First-principles data

Compound; System; Method; Remark; Result
clean Mo(110); C atom (bonded to 3 H and N) of intact adsorbed HNEtMe, adsorbed at an areal density of 0.89/nm²; r²SCAN+rVV10; -; "shortest bond length C-H 1.09 Å; longest bond length C-H 1.10 Å; bond length C-N 1.47 Å; height above the adsorbate-free surface's top heavy atom 3.2 Å"
amorphous InGaZnO4 with 6.9 OH groups/nm²; "C atom (in C4H13N2OSn; bonded to 3 H and N; C-N 1.46 Å; one of 2 alike) of the adsorbed product of the step O-Sn(NMe2)3* + H2O → O-Sn(NMe2)2(OH)* + HNMe2 (earlier: Sn(NMe2)4 binds at O-H and loses NMe2 as HNMe2), adsorbed at an areal density of 0.86/nm²"; r²SCAN+rVV10; "one small patch, and a learned potential made the glass; the surface is metastable, as it has a lower form; the product may have lower forms"; "shortest bond length C-H 1.09 Å; longest bond length C-H 1.10 Å; height above the adsorbate-free surface's top heavy atom 3.0 Å"
clean (-111)-oriented monoclinic ZrO2 surface; C atom (bonded to 2 H, N and C, and to Zr of the surface) of intact adsorbed Zr(NEtMe)4, adsorbed at an areal density of 0.75/nm²; r²SCAN+rVV10; -; "shortest bond length C-H 1.10 Å; longest bond length C-H 1.12 Å; bond length C-N 1.47 Å; bond length C-C 1.53 Å; bond length C-Zr (to the surface) 2.91 Å; height above the adsorbate-free surface's top heavy atom 1.3 Å"
monoclinic HfO2(-111) fluorinated to 18.3 F atoms/nm²; "C atom (bonded to 3 H and N; one of 2 alike) of intact adsorbed HNMe2, adsorbed at an areal density of 0.76/nm²"; r²SCAN+rVV10; "the surface is metastable, as it has a lower form; a bond of the surface opens"; "shortest bond length C-H 1.08 Å; longest bond length C-H 1.09 Å; bond length C-N 1.49 Å; height above the adsorbate-free surface's top heavy atom 1.0 Å"